Na2InGaS4 (I-4)
functional: HSEsol
calculated bandgap energy: 3.37 eV

Y5Ir3 (P6_3/mcm, no. 193), point defect Ta_{Y} (14-fold site), 1 in 20
functional: PBEsol
ΔE_sub: 0.84 eV

TiAg3Zn12 (P4/mmm, no. 123), point defect Au_{Ag} (site 1 of 2), 1 in 6
functional: PBEsol
DOS near EF (about ±0.4 eV): 0.300 states/eV per atom

Cu2NiSnO4 (P2/m, no. 10)
functional: HSE06
calculated widest gap in the density of states around EF: 2.012 eV
calculated HOMO-LUMO energy gap ΔEHL: 2.012 eV
maximum local spin moment: 1.740 Bohr magnetons

Ir2PtNiAl4 (P4mm), neutral Al vacancy (next to 6 Al, 4 Ir and 4 Pt), 32-atom cell
functional: LDA
DOS near EF (about ±0.4 eV): 0.329 states/eV per atom

Ga8P2As3Sb3 (Pm, no. 6), point defect Sn_{Ga} (site 1 of 8), 1 in 16
functional: HSE06
calculated HOMO-LUMO energy gap ΔEHL: 0.000 eV

SrCaCr2O8 (C2/m, no. 12)
functional: HSE06
volume per atom: 14.8 Å3/atom

cubic BaZrO3 (Pm-3m)
functional: HSE06
calculated widest gap in the density of states around EF: 4.711 eV
calculated HOMO-LUMO energy gap ΔEHL: 4.711 eV
measured: band gap 5.33 eV (cubic perovskite)

rhombohedral MoB2, point defect Na_{Mo}, 1 in 8
functional: r2SCAN
unit-cell parameter a: 3.015 Å
lattice constant c: 21.09 Å
mean dopant-site bond length (CN = 10): 2.387 Å
ΔV_atom/V_atom: 1.151 %

Sr4Ca3Au2 (C2/m), neutral N interstitial, 27-atom cell, from the pure elements
functional: r2SCAN+SOC
remark: doubtful: it includes the strain energy of another functional's geometry
E_f: -1.78 eV

Ag2CrBr6 (R-3, no. 148), nanosheet, 2 layers
functional: r2SCAN+rVV10
average nearest-neighbor distance: 2.575 Å
geometric thickness (center to center of the outermost atoms): 9.063 Å
average layer spacing d_avg: 6.068 Å

Ra2SrPtO6 (110) surface (Fm-3m, no. 225), 12.1 Å film
functional: PET-MAD-S 1.6 (machine-learned potential)
γ_surf: 1.17 J m⁻²

Ga4BAs3Sb2 (R3m, no. 160)
functional: HISS
calculated direct band gap: 0.724 eV
hole effective mass (harmonic mean over directions): 0.182 m_e

MnSbTe (001) surface (P2_1/c, no. 14), 11.8 Å film
functional: PBEsol
DOS near EF (about ±0.2 eV): 0.563 states/eV per atom
spin polarisation in the vicinity of the Fermi level: -59.32 %
maximum local spin moment: 2.739 Bohr magnetons

TaPt3Se6Te2 (P3m1, no. 156), Pt-site vanadium (site 1 of 3), 1 in 9
functional: rVV10
remark: doubtful
net spin magnetisation per cell: 1.678 Bohr magnetons

CsRb3Au4 (R-3m, no. 166)
functional: HSE06
volume per atom: 38.3 Å3/atom